CuIn₈ in I4/mmm (at a pressure of 2 GPa) was studied in DFT (r2SCAN), where its lattice parameter along the a axis equals 9.717 Å, its unit-cell parameter c equals 4.440 Å, its theoretical density equals 7.781 g/cm3, its nearest-neighbor distance averaged over all atoms equals 3.098 Å and its average Cu-site bond length (12 nearest neighbors) equals 3.113 Å.
Within DFT (PBEsol), FeSn2 in I4/mcm (-0.8% biaxial strain in the (001) plane) is found to have a lattice parameter along the a axis of 6.382 Å, a unit-cell parameter c of 5.275 Å, a theoretical density of 9.064 g/cm3, a nearest-neighbor distance averaged over all atoms of 2.699 Å, a d_min(Sn–first shell) of 2.729 Å and a maximum distance from Sn to its first-shell neighbors of 3.379 Å. In the lab, unstrained FeSn2 (CuAl2 type, I4/mcm) shows a = 6.539, c = 5.311 Å.
Within DFT (r2SCAN), Y₂FeCoGe₄ in C2 (biaxially strained by +0.75% in the (001) plane) is found to have a lattice parameter along the a axis of 9.308 Å, a unit-cell parameter b of 16.59 Å, a unit-cell parameter c of 5.812 Å, a theoretical density of 6.816 g/cm3, a nearest-neighbor distance averaged over all atoms of 2.486 Å and a d_min(Fe–first shell) of 2.247 Å.
Within r2SCAN+D3(BJ), ZrVI6 in P-31m is found to have a lattice parameter along the a axis of 7.209 Å, a unit-cell parameter c of 6.744 Å, a theoretical density of 4.944 g/cm3 and a nearest-neighbor distance averaged over all atoms of 2.836 Å.
HfVW₂O₁₀ in Cm was studied in DFT (r2SCAN), where its lattice parameter along the a axis equals 7.701 Å, its unit-cell parameter b equals 7.577 Å, its unit-cell parameter c equals 6.617 Å, its theoretical density equals 6.737 g/cm3, its nearest-neighbor distance averaged over all atoms equals 1.857 Å and its cell angle beta (conventional cell) equals 104.8 deg.
Ga2SbAs in Cmmm was studied in DFT (r2SCAN), where its lattice parameter along the a axis equals 9.969 Å, its unit-cell parameter b equals 10.44 Å, its unit-cell parameter c equals 4.175 Å, its theoretical density equals 5.139 g/cm3 and its nearest-neighbor distance averaged over all atoms equals 2.513 Å.
Within rev-vdW-DF2, HfZrV2Se8 in P2/m (at 2 GPa) is found to have a lattice parameter along the a axis of 6.144 Å, a unit-cell parameter b of 3.553 Å, a unit-cell parameter c of 11.69 Å, a theoretical density of 6.527 g/cm3, a nearest-neighbor distance averaged over all atoms of 2.579 Å and a d_min(Hf–first shell) of 2.636 Å.
Within DFT (r2SCAN), GaAl₄N₂P₃ in I4̄m2 is found to have a lattice parameter along the a axis of 3.577 Å, a unit-cell parameter c of 24.57 Å, a theoretical density of 3.154 g/cm3 and a nearest-neighbor distance averaged over all atoms of 2.120 Å.